First-principles data

HISS gives a free-standing 2D crystal of CdI2-type vanadium(II) bromide (2 layers) (remark: not the ground state) a calculated band gap of 5.10 eV.
r2SCAN predicts that Ga₅P₄As (I4̄m2) has a formation energy of -0.50 eV/atom.
r2SCAN-L gives a Mg₅Zn(1 1 0) slab (P4/mmm) (4.5 Å film) (remark: doubtful: it includes the strain energy of another functional's geometry) a surface energy of 0.76 J/m2.
PBEsol gives a Ta₂NbIn₂Se₆(101̄1) slab (R32) (5.1 Å film) a density of states within about 0.2 eV of the Fermi level of 0.366 states/eV per atom.
r2SCAN predicts that tantalum tetrachloride (TaCl₄) (C2/m) has a calculated widest gap near the Fermi level of 1.403 eV and a calculated gap between filled and empty levels of 1.403 eV.
HSE06 gives a Cl-for-Se substitution (ClSe) (site 3 of 5) in Pb₈Sn₂Se₅Te₅ (P1) (1 in 10) a calculated widest gap near the Fermi level of 0.704 eV and a calculated gap between filled and empty levels of 0.000 eV.
LDA gives a BaSrPdAg(1 1 0) slab (F4̄3m) (10.8 Å film) (remark: doubtful) a density of states within about 0.2 eV of the Fermi level of 0.664 states/eV per atom.
PBEsol predicts that the (001) surface of CaPtGe (P213) (12.9 Å film) has a work function of 3.86 eV.
BLYP gives a Ta-for-Zr substitution (TaZr) in zirconium tungstate (ZrW₂O₈) (Pmn2₁) (1 in 4) (remark: doubtful: it includes the strain energy of another functional's geometry) a substitution energy of 2.60 eV.
DD-r2SCANH predicts that SnHfGe₂O₇ (C2) has a calculated widest gap near the Fermi level of 4.926 eV and a calculated gap between filled and empty levels of 4.926 eV.
PET-OMat-S (machine-learned potential) predicts that ScTiPd₂ (P4/mmm) has a bulk modulus of 121 GPa.
LDA predicts that a sheet of HgTeCl (P-1) (1 layer) has a mean electron effective mass of 0.36 m_e.
MACE-MPA-0 (machine-learned potential) predicts that a Ga₃NAsSb(0 1 0) slab (Imm2) (3.9 Å film) has a surface energy of 0.33 J/m2.
r2SCAN+rVV10 predicts that a Pt-for-Cu substitution (PtCu) in Y₂AuCuSi₂ (P6̄m2) (1 in 4) has a density of states within about 0.4 eV of the Fermi level of 0.365 states/eV per atom.
HSE06 predicts that a Bi-for-Mg substitution (BiMg) in Mg₂AgInS₄ (I4̄2m) (1 in 10) (remark: doubtful: it includes the strain energy of another functional's geometry) has a substitution energy of 4.87 eV.
r2SCAN+SOC gives the (110) surface of TiMoC (I41md) (7.5 Å film) a density of states within about 0.2 eV of the Fermi level of 0.579 states/eV per atom.
r2SCAN+D3(BJ)-ATM gives a RbLi₂F₃(1 0 0) slab (I4/mmm) (7.7 Å film) an electron affinity of 0.50 eV.
MACE-MPA-0 (machine-learned potential) gives Sc₆O₅ (C2/m) a volume of 12.5 Å³/atom.
r2SCAN gives a neutral vacancy on the Zn sublattice (VZn) in Rh₂ZnB (P2₁/m) (32-atom cell, from the pure elements) a formation energy of 2.00 eV.
r2SCAN+D3(BJ) gives a neutral vacancy on the Ga sublattice (VGa) in a sheet of GaSF (48-atom cell) (remark: doubtful) an ionization energy of 7.15 eV.
TM gives the neutral O interstitial (Oᵢ) in ScPt₇ (Fm3̄m) (32-atom cell, Pt-rich) (remark: doubtful: it includes the strain energy of another functional's geometry) a formation energy of 0.93 eV.
TM gives a neutral vacancy on the W sublattice (v_W) in TiVWSi₆ (P2) (36-atom cell, from the pure elements) (remark: doubtful: it includes the strain energy of another functional's geometry) a formation energy of 3.49 eV.
r2SCAN+SOC gives a SrPtGa₃(1 0 0) slab (I4mm) (10.9 Å film) a calculated band gap of 0.00 eV.
LDA predicts that a TaMn(1 1 0) slab (Pm3̄m) (8.6 Å film) (remark: doubtful: it includes the strain energy of another functional's geometry) has a surface energy of 3.48 J/m2.
PBEsol+DMFT gives Hf2Zr2Ir2CoNi (P-4m2) a largest lasting moment of a d shell in the paramagnet of 0.806 μB, a largest instantaneous moment of a d shell of 1.552 μB and a mass enhancement of the quasiparticles of 1.548.
PBEsol gives a Si-for-Sn substitution (SiSn) in Ca₃Pd₄Sn₂ (C2/m) (1 in 8) (remark: doubtful) a density of states within about 0.4 eV of the Fermi level of 0.449 states/eV per atom.
r2SCAN predicts that a Hf₅MnFe₄(1 1 0) slab (P4/mmm) (4.4 Å film) has a work function of 3.95 eV.
r2SCAN+D3(BJ) predicts that a Sn-for-In substitution (SnIn) (site 2 of 3) in YSc₃In₃N₇ (Cm) (1 in 9) has a substitution energy of 1.30 eV.
HSE06 gives a CdHg₂STe₂(1 0 0) slab (Cmc2₁) (13.3 Å film) an ionization energy of 5.80 eV.
AM05 gives the (001) surface of Fe3Co4 (I4/mmm) (9.8 Å film) a net magnetic moment of 2.12 μB/atom.
WC predicts that the (11-20) surface of Ba2NH (P-3m1) (7.7 Å film) has an electron affinity of 0.94 eV.
r2SCAN+SOC gives a neutral Se-on-S antisite (site 2 of 3) in a sheet of NbWS3Se (36-atom cell) (remark: doubtful) a work function of 5.95 eV.